Computed values

Crystal & Space group & Case & Functional & EA [eV] \\
\hline
Ti2Mo3S10 & Cm & ultrathin sheet, 1 layer thick & HSE06+D3(BJ) & 6.24 \\